First-principles data

formula; system; functional; remark; ε(-2/-3) − E_VBM, InAs [eV]; E_CBM(InAs) − ε(-2/-3) [eV]; thermodynamic charge-state transition energy (-2/-3) measured from the valence band top of amorphous Al₂O₃ [eV]; CTL (-2/-3) depth below the a-Al₂O₃ CBM [eV]
As vacancy near the Al₂O₃/In-terminated InAs(001) interface; 8.2 Å into the InAs from interface 2, the lower cation-terminated (001) face of InAs against Al2O3, at a site bonded to 4 In; HSE06 hybrid DFT; "one site in one model; one charge is only metastable; includes a wider rearrangement of the stack; a charge may be bound only by the small cell; this method missed its lab check"; 1.27; -1.02; 3.06; 2.37